Calculated properties

Within DFT-PBEsol, Sr2MgIn3 (space group Cm) (remark: without LO-TO splitting) is found to have a highest phonon wavenumber at q = 0 (without LO–TO splitting) of 236 cm⁻¹.
B2Al4P5As (space group P3m1, No. 156) (biaxial ε_∥ = +1.5%, (0001) plane) was studied in N12 (remark: without LO-TO splitting), where its highest phonon wavenumber at q = 0 (without LO–TO splitting) equals 707 cm⁻¹.